First-principles data

| Compound | Symmetry | Case | Method | Remark | Electron affinity [eV] | experimental value |
|---|---|---|---|---|---|---|
| As₂Sb₂Br₅ClI₆ | - | atomically thin sheet | MS2 | doubtful | 3.86 | - |
| zinc-blende CdSe | F-43m | (110) surface, 12.9 Å film | PBE+D3(BJ) | - | 4.46 | CdSe (wurtzite, P63mc): electron affinity 4.95 eV (300 K) |
| In₃As₂Sb(100) surface | Imm2 | 6.7 Å film | GGA-PBE | - | 4.34 | - |
| In₃N₂As(100) surface | Imm2 | 7.5 Å film | DFT-LDA | - | 4.50 | - |
| Cu₂InAlO₄(112̄0) surface | R3̄m | 4.6 Å film | GGA-PBEsol | - | 4.18 | - |
| PbSnSTe(112̄0) surface | R3m | 8.8 Å film | r2SCAN meta-GGA | - | 3.57 | - |
| SnS2 | I-42d | (110) surface, 12.2 Å film | HSE06@PBE | - | 4.66 | SnS2 (P-3m1): electron affinity 4.16 eV (single crystal, 300 K, slight surface contamination, possible band bending, XPS and IPES) |
| Ge₂PBr | - | atomically thin sheet | r2SCAN meta-GGA | - | 4.30 | - |
| K₂PtC₂(112̄0) surface | P3̄m1 | 12.7 Å film | r2SCAN meta-GGA | - | 2.02 | - |
| cobalt diphosphide (CoP₂) | P2₁/c | (010)-oriented surface, 11.1 Å film | r2SCAN+rVV10 | - | 5.16 | - |
| w-boron nitride(112̄0) surface | - | 12.7 Å film | GGA-PBE | - | 2.67 | BN (cubic, F-43m): electron affinity -0.3 eV |
| distrontium nitride (Sr₂N) | R3̄m | (112̄0)-oriented surface, 7.6 Å film | GGA-PBEsol | - | 2.06 | - |